Simulation summary

the copper zinc aluminum selenide CuZn2AlSe4 (I-42m) was studied in r2SCAN's harmonic phonons, and in part a learned potential's expansion of a structure that it relaxed and DFT didn't, where its zero-point shift of the gap, with r2SCAN's phonons equals -81 meV, its shift of the gap at 300 K from the static crystal's, with r2SCAN's phonons equals -152 meV and its change of the gap with temperature near 300 K, with r2SCAN's phonons equals -0.369 meV/K.